Simulation summary

WRu3 (P6_3/mmc), (0001) surface
functional: DFT-r2SCAN
adsorption energy of H2O by r2SCAN: -0.59 eV